* CuNi3Zn4 (space group I4/mmm, No. 139), -0.8% biaxial strain parallel to (001): r²SCAN V/N 11.8 Å³ per atom
* InGaN2 (space group P3m1, No. 156), +1.2% strain applied along the [1-100] axis: PET-MAD-S 1.6 (machine-learned potential) E_strain 1.104 meV per atom, σ_uniaxial (tensile > 0) 2.304 GPa